- Ag1 Nb3 Ru4 (I4/mmm), lattice fixed to that of Nb3Ru4Cu: HSE06 theoretical band gap 0.0 eV